DFT results

compound, symmetry, system, method, remark, result
clean tungsten (110) surface, -, "reaction [CH3S]* + MoCl5 → Cl* + [CH3S]MoCl4 at a full inhibitor layer of methanethiol (bound by MeSH → CH3S* + ½ H2; 8.1 per nm²), less one molecule per cell,, 1.48 nm² cell", rev-vdW-DF2//r²SCAN+rVV10, not checked against measurements; the reference layer relaxed to a lower form, reaction energy (from the separated reactants to the separated products) -0.39 eV
RuH(PF3)3* dissociation into RuH(PF3)2* and PF3* on Ru(0001), -, -, optB88-vdW//rev-vdW-DF2, the same calculation in rev-vdW-DF2 missed its lab check; an earlier saddle may be higher, activation barrier from the adsorbed reactant 0.40 eV
non-crystalline SiO2 layer over a non-crystalline InGaZnO4 underlayer, -, O atom (bonded to 2 Si at 1.63 Å with an angle of 131°; 4.9 Å from the defect's centre; 5.5 Å into the amorphous SiO2 from the interface) at an O vacancy (charge 0; 3.0 Å into the amorphous SiO2 from the interface) in a stack, r²SCAN ΔSCF on HSE06 geometries, atoms' shifts narrowly missed their lab check; one small model of the interface, core-level O 1s binding-energy shift (relative to the same atom without the defect) -0.04 eV
Al3Ta (tantalum trialuminide), "I4/mmm, no. 139", "point defect V_Al, D022 structure", r2SCAN meta-GGA, not checked against measurements, migration volume (in the basal plane) 2.1 Å³; Vineyard attempt frequency (in the basal plane) 17 THz; magnitude of the saddle's imaginary frequency (in the basal plane) 3.8 THz
RuCp2 adsorbed on α-cristobalite SiO2(101) with 4.9 single silanols per nm², -, "coverage 0.61 per nm², intact", CCSD(T)-corrected RPA+rSE//r²SCAN+rVV10, not checked against measurements; the cluster correction is less sure than usual, adsorption energy (negative if bound) -0.68 eV
tetragonal BaTiO3, P4mm, Si on Ba's site, DD-RSH-CAM, the perfect host is probably unstable at 0 K; a further charge may be stable, highest stable charge 2 e; lowest stable charge 0.00 e
amorphous InGaZnO4 of low density (5.53 g/cm³), -, "O atom (bonded to 1 In, 1 Ga and 1 Zn; 3.71 Å from the defect) at an O vacancy holding two H (charge +2; as one H on metal and a hydroxyl; the missing O was bonded to 2 In, 1 Ga and 1 Zn; nearest metals Ga at 1.7 Å, Zn at 2.0 Å, In at 2.6 Å, In at 2.9 Å and Ga at 3.1 Å)", r2SCAN meta-GGA, such values missed their lab check; a learned potential made the glass, quadrupole coupling C_Q of ¹⁷O 6.00 MHz; field-gradient asymmetry η 0.51
LiGe, "I4_1/a, no. 88", r2SCAN structure, HSE06 + Boltzmann transport with a constant relaxation time, "the same calculation in r2SCAN missed its lab check on Hall coefficients for a constant mean free path; its Fermi surface is small, so slight doping could change this greatly; a component's sign depends on the scattering that is assumed", ordinary weak-field Hall coefficient at 295 K (negative if electron-like) (field along a) -130 ×10⁻¹⁰ m³/C; ordinary weak-field Hall coefficient at 295 K (negative if electron-like) (field along c) 18.2 ×10⁻¹⁰ m³/C; ordinary weak-field Hall coefficient at 295 K (negative if electron-like) (averaged over directions) -80.5 ×10⁻¹⁰ m³/C
amorphous In-Ga-Zn oxide (In:Ga:Zn = 5:1:3), -, "O atom (bonded to 3 In and 1 Ga at 1.86 to 2.44 Å), defect-free, quenched sample 2", LAK on r²SCAN geometries, "such values missed their lab check; a learned potential made the glass; the sign means little, as η is near 1", quadrupole coupling C_Q of ¹⁷O 2.85 MHz
"wurtzite GaN doped with Zr (18.8% of cation sites), charge-compensated by cation vacancies (6.25% of cation sites)", -, "stress-free, one quasi-random Ga36Zr9N48 cell", HSE06 on r²SCAN+rVV10 geometries, this method missed its lab check, calculated band gap (counting any defect levels) 2.73 eV
Ni2Si (dinickel silicide), "Pnma, no. 62", "(100) slab, outer planes as cut: Ni/Si/Si/Ni at depths of 0.0/0.2/0.6/0.8 Å, axes: 5.0 × 3.7 × 7.0 Å", optB88-vdW//rev-vdW-DF2, not checked against measurements, surface energy (at mid-range chemical potentials) 1.88 J/m²
"wurtzite ZnO doped with Hf (2.08% of cation sites), charge-compensated by cation vacancies (2.08% of cation sites)", -, "stress-free, one quasi-random Zn46HfO48 cell", r2SCAN meta-GGA, the same calculation in r2SCAN+rVV10 missed its lab check, optical permittivity perpendicular to c 4.27; optical permittivity along c 4.32
a-InGaZnO (In:Ga:Zn = 3:1:2), -, "O atom (bonded to 3 In and 1 Zn; 2.58 Å from the defect) at interstitial H (charge +1; as a hydroxyl; nearest metals In at 2.6 Å, In at 2.6 Å, In at 2.7 Å, In at 3.1 Å and In at 3.3 Å)", r2SCAN meta-GGA, "such values missed their lab check; a learned potential made the glass; the sign means little, as η is near 1", quadrupole coupling C_Q of ¹⁷O -1.27 MHz; field-gradient asymmetry η 0.94
substitutional F on the O site in amorphous In-Ga-O (In:Ga = 1:2), -, "at an O site originally bonded to Ga at 1.94 Å, Ga at 1.97 Å, In at 2.19 Å, Fermi level at the conduction band minimum, against ½F2 and ½O2", DD-PBE0, a learned potential made the glass; not checked against measurements; one site in one model, formation energy (charge +1) -0.85 eV
rutile germania, "P4_2/mnm, no. 136", "point defect V_Ge, charge -2, spin 1, about Ci symmetry, nucleus: O with 2 Ge at 1.90 Å, with the most spin, mean of 2 alike", HSE06 hybrid DFT, -, isotropic ¹⁷O hyperfine coupling a -28.1 MHz; axial ¹⁷O hyperfine coupling b (A∥ = a + 2b) -66.4 MHz; net spin on the atom (in its Voronoi cell) 0.880 electrons; net s spin on the atom (in its PAW sphere) 0.014 electrons; net p spin on the atom (in its PAW sphere) 0.710 electrons
"Cl/Si(100)-(2×1) (1 ML, one Cl per dimer atom)", -, "surface Si atom (bonded to 3 Si, and to C of the adsorbate; 1.9 Å below the adsorbate-free surface's top heavy atom) beside reacted AlEt3 (split into C4H10AlCl (with Cl from the slab, with no bond to the surface) and C2H5 (on Si)), coverage 0.85 per nm²", PBEsol ΔSCF on r²SCAN+rVV10 geometries, "its lab check passed, but had no case like this; other products may be lower", "core-level Si 2p3/2 binding energy (from the vacuum level of the adsorbate-free surface, calibrated to one measured line) 104.97 eV; core-level Si 2p3/2 binding-energy shift (relative to the substrate's own line) -0.04 eV"
the gas-phase reaction Si(CH3)3(NHSi(CH3)3) + cyclo[NHSiH2NHSiH2] → Si(CH3)3(cyclo[NSiH2NHSiH2]) + Si(CH3)3(NH2), -, second reactant: a molecular model of a silazane ring of two Si; surface modeled: silicon nitride, PBE0-D3(BJ)//ωB97X-D3(BJ), not checked against measurements; a structure keeps a stray imaginary mode, "activation enthalpy at 298 K (from separated reactants, singlet path) 128.3 kJ/mol"
Y3Pd2Si3, Cmcm, "r2SCAN structure, axes a < b < c", DFT (PBEsol), -, ballistic conductance per area (across the (001) plane) 0.142 ×10¹⁵ S/m²; ballistic conductance per area (across the (100) plane) 0.274 ×10¹⁵ S/m²; ballistic conductance per area (across the (010) plane) 0.272 ×10¹⁵ S/m²; ballistic conductance per area (across the (110) plane) 0.272 ×10¹⁵ S/m²; ballistic conductance per area (across the (101) plane) 0.266 ×10¹⁵ S/m²; ballistic conductance per area (across the (011) plane) 0.235 ×10¹⁵ S/m²
surface-hydroxylated m-HfO2(-111) (2.3 OH_t and 2.3 OH_br per nm²), -, "C atom (bonded to 3 H and C; one of 2 alike) of intact adsorbed AlMe2(OiPr), coverage 0.76 per nm²", r²SCAN ΔSCF on r²SCAN+rVV10 geometries, not checked against measurements, core-level C 1s binding-energy shift (relative to C bonded to 3 H and C in gaseous AlMe2(OiPr)) -0.93 eV; initial-state part of the C 1s shift (relative to C bonded to 3 H and C in gaseous AlMe2(OiPr)) 0.18 eV; final-state (screening) part of the C 1s shift (relative to C bonded to 3 H and C in gaseous AlMe2(OiPr)) -1.11 eV
Al6Re, Cmcm, "antisite disorder, long-range order parameter 0.75, where 1 is ordered and 0 random", DFT (PBEsol), the perfect host distorts too, density of states at the Fermi level 0.34 states/(eV atom); energy above the perfect crystal 0.089 eV/atom
clean (111) surface of copper, -, "one impact of a neutral 35 eV Ar atom, incident along the normal, aimed at a point 0.1 Å from the highest Cu atom, on a line that passes 0.10 Å from Cu at the top and 1.36 Å from Cu 2.1 Å below the top, slab at 0 K, depths below the host's highest atom, negative above it", r²SCAN molecular dynamics, "one trajectory, not a mean", kinetic energy of the projectile (at 1 fs) 35.02 eV; kinetic energy of the projectile (at 6 fs) 34.96 eV; kinetic energy of the projectile (at 11 fs) 34.77 eV; kinetic energy of the projectile (at 16 fs) 33.52 eV; kinetic energy of the projectile (at 21.4 fs) 19.87 eV; kinetic energy of the projectile (at 23.9 fs) 4.93 eV
Y5Si3H, "P6_3/mcm, no. 193", r2SCAN structure, HSE06 hybrid DFT, "a lower, magnetic state may exist", ballistic conductance per area (across the (0001) plane) 0.285 ×10¹⁵ S/m²; ballistic conductance per area (across the (10-10) plane) 0.161 ×10¹⁵ S/m²; ballistic conductance per area (across the (11-20) plane) 0.162 ×10¹⁵ S/m²; ballistic conductance per area (across the (10-11) plane) 0.242 ×10¹⁵ S/m²
zinc-blende InP, F-43m, "vacancy of In, net spin 2 μB at charge -1 and 1 μB at charge -2", r²SCAN + one-dimensional multiphonon theory with HSE06 coupling, "the same atoms are lower as another defect; the spin is unsure; the carrier changes its orbital on the way; from an extrapolated curve; other routes probably dominate; such values missed their lab check badly, and real capture can be far faster", direct multiphonon capture cross-section at 300 K (hole capture at charge -2) 3.2e-16 cm²
antiparallel HfS2 homobilayer switching from AbC AcB to AbC BaC stacking by interlayer sliding, -, "under a vertical pressure of 4 GPa, sites lettered from the bottom, anions in capitals", HSE06-D3(BJ) on r²SCAN+rVV10 geometries, not checked against measurements, change in the electrostatic potential step (vacuum above minus below) -37.2 mV; switchable 2D polarization (half the magnitude of the change in the vertical dipole per area) 0.165 pC/m
gaseous RuH(PF3), -, name: hydrido(trifluorophosphine)ruthenium, ωB97M-V without VV10//ωB97X-D3(BJ), not checked against measurements, mean static electronic polarizability 9.00 Å³
gaseous HfCl3(OtBu), -, -, PBE0-D3(BJ), -, dipole moment 3.78 D; HOMO energy -8.90 eV; calculated HOMO-LUMO gap 7.72 eV; zero-point energy 339.1 kJ/mol; standard entropy at 298 K 492 J/(mol K); harmonic wavenumber of the strongest infrared band 1090 cm-1
the gas-phase dissociation SiMeCl2⁻ → SiCl2⁻ + CH3, -, -, ωB97M-V//ωB97X-D3(BJ), not checked against measurements, dissociation energy at 0 K 3.12 eV
clean molybdenum (110) surface, -, "reaction MoO2Cl2 → MoO2Cl* + Cl* at a full inhibitor layer of butanal (bound by butanal → C4H7O* + ½ H2; 5.9 per nm²), 1.54 nm² cell", rev-vdW-DF2//r²SCAN+rVV10, "not checked against measurements; from a constrained structure, not a true saddle; the adsorbed precursor is ionized, so this holds only at about one per cell; the inhibitors move aside, over an unknown barrier", activation barrier (from the adsorbed state) 1.87 eV
"hydroxylated monoclinic ZrO2(-111), with 4.5 bridging OH per nm²", -, "reaction OH* + EtSH → SEt* + H2O (surface group's replacement), 1.33 nm² cell", r²SCAN+rVV10, -, zero-point correction to the adsorption energy before reaction 0.05 eV
Mn substituting for W adjacent to V_S in free-standing monolayer 2H-WS2, -, -, dielectric-dependent range-separated hybrid r²SCAN, such values missed their lab check, transition level above valence band (-1/-2) 3.06 eV; transition level below conduction band (-1/-2) -0.13 eV; transition level relative to the vacuum level (-1/-2) -3.38 eV
wurtzite GaN carrying Mg on the cation sublattice at 8.33% site occupancy and O on the anion sublattice at 8.33% site occupancy, -, "stress-free, one quasi-random Ga44Mg4N44O4 cell, single domain", HSE06 hybrid DFT, not checked against measurements, "piezoelectric constant e33 0.85 C/m²; piezoelectric constant e31 -0.45 C/m²; piezoelectric constant e15 -0.31 C/m²; piezoelectric constant e31,f of a clamped film -0.67 C/m²"
an isolated pair of neutral H and Pd atoms, -, "lowest electronic state found, head-on collision, by centre-of-mass energy", scalar-relativistic CCSD(T), not checked against measurements, distance of closest approach (at 1000 eV) 0.1922 Å; distance of closest approach (at 3000 eV) 0.1032 Å